Calculated properties

SevenNet-0+D3(BJ) (machine-learned potential) run on HfZrO4 (I41/a), neutral O vacancy, 24-atom cell, from the pure elements finished: energy of formation = 6.5 eV
LDA run on ZnCaGe (P63/mmc), neutral V_{Ca} center, 24-atom cell, chemical potentials of the pure elements (remark: doubtful: it includes the strain energy of another functional's geometry) finished: energy of formation = 3.9 eV
r²SCAN run on Al5As2Sb3 (R3m), neutral Al vacancy (site 5 of 5), 40-atom cell, from the pure elements (remark: doubtful) finished: energy of formation = 2.9 eV
PBEsol run on Ga7InP2As6 (Cmm2), neutral In_{Ga} center (site 1 of 5), 32-atom cell, chemical potentials of the pure elements finished: energy of formation = 0.3 eV
r2SCAN-L run on Ti2WMoTe8 (Pmm2), neutral Li interstitial, 24-atom cell, from the pure elements (remark: doubtful: it includes the strain energy of another functional's geometry) finished: energy of formation = -1.3 eV
PBEsol run on AgPtY2 (P4/mmm), neutral Y_{Pt} center, 32-atom cell, chemical potentials of the pure elements finished: energy of formation = 3.2 eV
r²SCAN run on Cu2NiSr (R3m), neutral V_{Cu} center (site 1 of 2), 32-atom cell, chemical potentials of the pure elements finished: energy of formation = 1.5 eV
r²SCAN run on Ca2Pt4CuGe3 (P-4m2), neutral Ca vacancy, 30-atom cell, from the pure elements finished: energy of formation = 3.6 eV
MACE-MPA-0 (machine-learned potential) run on La3PSe2 (Immm), neutral P_{Se} center, 30-atom cell, chemical potentials of the pure elements finished: energy of formation = 0.7 eV
r2SCAN+D3(BJ)-ATM run on ThRaN2 (P63/mmc), neutral V_{N} center, 32-atom cell, chemical potentials of the pure elements finished: energy of formation = 3.0 eV
HSE06 run on Sn3Ge12Si (P3m1), neutral V_{Sn} center (site 3 of 3), 48-atom cell, chemical potentials of the pure elements (remark: doubtful: it includes the strain energy of another functional's geometry) finished: energy of formation = 2.4 eV
SG4 run on MoW4NbC6 (P-6m2), neutral Mo_{W} center (site 2 of 2), 48-atom cell, chemical potentials of the pure elements (remark: doubtful: it includes the strain energy of another functional's geometry) finished: energy of formation = 0.0 eV
r2SCAN+rVV10 run on CdGa2SiO6 (P-3m1), neutral O vacancy (next to 3 Si), 40-atom cell, from the pure elements finished: energy of formation = 6.4 eV
r²SCAN run on IrLa4Se2S (P2/m), neutral Se_{S} center, 32-atom cell, chemical potentials of the pure elements finished: energy of formation = 0.4 eV
r²SCAN run on GaAgGeSe4 (I-4), neutral V_{Ag} center, 56-atom cell, chemical potentials of the pure elements finished: energy of formation = 1.3 eV
HSE06 run on AlIn5P4As2 (Pm), neutral P_{As} center (next to 2 Al and 2 In), 24-atom cell, chemical potentials of the pure elements (remark: doubtful: it includes the strain energy of another functional's geometry) finished: energy of formation = 0.0 eV
PBEsol run on Y2FeC2 (C2/m), neutral C vacancy (next to 2 Fe), 30-atom cell, from the pure elements finished: energy of formation = 1.5 eV
r2SCAN+SOC run on Mo13W3 (Amm2), neutral V_{Mo} center (site 3 of 7), Mo-rich environment, 32 atoms per supercell (remark: doubtful: it includes the strain energy of another functional's geometry) finished: energy of formation = 3.2 eV
PBEsol run on In2NAs (Pmc21), neutral V_{In} center (site 2 of 2), 32-atom cell, chemical potentials of the pure elements finished: energy of formation = 2.9 eV
HSE06 run on ZrPd5As (P4/mmm), neutral Zr interstitial, 28-atom cell, from the pure elements (remark: doubtful: it includes the strain energy of another functional's geometry) finished: energy of formation = 1.5 eV
PBEsol run on SnRh4Mg2Ge (P4/mmm), neutral C_{i} center, 32-atom cell, chemical potentials of the pure elements finished: energy of formation = 2.9 eV
rMS-RPBEl run on WMnAl2O8 (Cmmm), neutral V_{O} center (next to 1 Al, 1 Mn and 1 W), 48-atom cell, chemical potentials of the pure elements (remark: doubtful: it includes the strain energy of another functional's geometry) finished: energy of formation = 2.7 eV
r²SCAN run on CuRh4Sc3 (R-3m), neutral Rh_{Sc} center (8-fold site), 32-atom cell, chemical potentials of the pure elements finished: energy of formation = 3.3 eV
r2SCAN+rVV10 run on SnVW2S8 (Imm2), neutral vanadium-on-W antisite, 24-atom cell, chemical potentials of the pure elements finished: energy of formation = -0.3 eV
PBEsol run on Nb5Ta2 (C2/m), neutral V_{Ta} center, Nb-rich environment, 28 atoms per supercell finished: energy of formation = 3.1 eV
r2SCAN+rVV10 run on WTi8CrC10 (C2/m), neutral Ti vacancy (site 2 of 4), 40-atom cell, from the pure elements (remark: doubtful: it includes the strain energy of another functional's geometry) finished: energy of formation = 9.3 eV
PBEsol run on Ga3Zn4PdLa2 (P-4m2), neutral V_{La} center, 30-atom cell, chemical potentials of the pure elements finished: energy of formation = 4.1 eV
r²SCAN run on GaCa4P (P4/mmm), neutral Ga_{P} center, 24-atom cell, chemical potentials of the pure elements finished: energy of formation = 2.9 eV
r2SCAN+rVV10 run on Ba3AlSn2O9 (P-3m1), neutral Al interstitial, 30-atom cell, from the pure elements finished: energy of formation = -2.5 eV
PET-MAD-S 1.6 (machine-learned potential) run on Al2MoTi3 (P-3m1), neutral V_{Al} center, 54-atom cell, chemical potentials of the pure elements finished: energy of formation = 2.3 eV
WC run on Ga2BP3 (P3m1), neutral P vacancy (next to 1 B), 24-atom cell, from the pure elements (remark: doubtful: it includes the strain energy of another functional's geometry) finished: energy of formation = 2.8 eV
PET-OMat-S (machine-learned potential) run on Al3Ga2PAs4 (R3m), neutral V_{As} center (site 4 of 4), 70-atom cell, chemical potentials of the pure elements finished: energy of formation = 3.4 eV